Simulation summary

DFT-r2SCAN predicts that Sr-doped polar orthorhombic HfO$_2$ (Pca2₁) with Sr on 3.12% of cation sites and charge-compensating vacancies on 1.56% of O sites ((001) layer under equibiaxial strain of -1%, one Hf$_{31}$SrO$_{63}$ special quasi-random cell, domain-wall-free switching through Pbcm with oxygen displaced across the cation layers) (remark: the same calculation in r2SCAN+rVV10 missed its lab check; real films switch at far lower fields) has an intrinsic coercive field from the path's steepest slope (forward) of 21.0 MV/cm and an intrinsic coercive field from the path's steepest slope (backward) of 20.3 MV/cm. LAK with a full core hole on r2SCAN geometries predicts that an O atom (neighbours Zn at 2.02 Å (which has 4 O), In at 2.04 Å (5 O), Zn at 2.11 Å (5 O), In at 2.12 Å (6 O)) in amorphous indium gallium zinc oxide with an atomic ratio of In:Ga:Zn = 4:2:3 (pristine structure from quench run 1, 1 eV line broadening, absolute energy scale set by the measured peak of ZnO) (remark: such values missed their lab check; a learned potential made the glass) has a peak energy of the O K-edge absorption (5th of 5 peaks) of 546.4 eV. PBE0-D3(BJ)//ωB97X-D3(BJ) gives the gas-phase ion-pair formation e⁻ + GeH3(SiMe3) → GeH2(SiMe3)⁺ + H⁻ + e⁻ (remark: not checked against measurements) a thermochemical threshold energy at 0 K of 9.64 eV. r2SCAN+rVV10 predicts that Sc-substituted rutile TiO$_2$ (8-f.u. supercell, 2 Sc_Ti, 1 oxygen vacancy) (lowest-energy configuration found, (101) film coherently strained to SnO$_2$, space group P1, ideal rutile axes) (remark: not checked against measurements) has a lattice constant a of 4.729 Å, a lattice constant b of 4.750 Å, a lattice constant c of 3.037 Å, a volume per formula unit of 34.01 Å³ and a largest deviation of a cell angle from 90° of 3.8 degrees.